| formula | symmetry | case | theory | result |
|---|---|---|---|---|
| Ge5Si3 | P3m1 | +2% biaxial strain in the (0001) plane | GFN1-xTB (tight binding) | strain energy 8.687 meV atom⁻¹; ⟨σ∥⟩ (tension positive) 2.855 GPa |
| orthorhombic AlIn2N3 | Cmc21 | -2% uniaxial strain along [010] | RPBE | strain energy 3.209 meV atom⁻¹; uniaxial stress (+ tensile, − compressive) -3.518 GPa |
| rhombohedral MgGaInO4 | R3m | +1.5% biaxial strain in the (0001) plane | PET-OMat-S (machine-learned potential) | strain energy 4.171 meV atom⁻¹; ⟨σ∥⟩ (tension positive) 3.594 GPa |
| beta-NaFeO2-type MgSiN2 | - | -1% uniaxial strain along [100] | PET-OMat-S (machine-learned potential) | strain energy 0.802 meV atom⁻¹; uniaxial stress (+ tensile, − compressive) -2.358 GPa |
| ordered W0.5Mo0.5Te2 | - | 2D sheet, -1.6% biaxial strain in its plane | r2SCAN | strain energy 6.622 meV atom⁻¹; mean in-plane stress (σxx + σyy)/2 (negative in compression) -1.867 N/m |
| Al2B3N5 | R3m | +3% uniaxial strain along [0001] | SevenNet-0 (machine-learned potential) | strain energy 12.71 meV atom⁻¹; uniaxial stress (+ tensile, − compressive) 16.93 GPa |
| tetragonal ordered Hf0.4Ti0.6N | I4/mmm | +3.6% uniaxial strain along [001] | PET-OMat-S (machine-learned potential) | strain energy 16.42 meV atom⁻¹; uniaxial stress (+ tensile, − compressive) 12.76 GPa |
| zinc-blende GaAs | F-43m | -3% uniaxial strain along [111] | PET-OMAD-S (machine-learned potential) | strain energy 7.667 meV atom⁻¹; uniaxial stress (+ tensile, − compressive) -3.607 GPa |
| CuPt-ordered InP0.5As0.5 | R3m | +1% biaxial strain in the (0001) plane | PET-OMat-S (machine-learned potential) | strain energy 2.063 meV atom⁻¹; ⟨σ∥⟩ (tension positive) 1.142 GPa |
| rhombohedral ordered Al0.5In0.5N | R-3m | +1.5% uniaxial strain along [0001] | SCAN | strain energy 2.915 meV atom⁻¹; uniaxial stress (+ tensile, − compressive) 6.840 GPa |
| Ge9Si | R3m | +1.2% biaxial strain in the (0001) plane | PET-OMAD-S (machine-learned potential) | strain energy 3.077 meV atom⁻¹; ⟨σ∥⟩ (tension positive) 1.780 GPa |
| rhombohedral AlAg | R-3m | +0.8% uniaxial strain along [0001] | SevenNet-0 (machine-learned potential) | strain energy 0.338 meV atom⁻¹; uniaxial stress (+ tensile, − compressive) 0.785 GPa |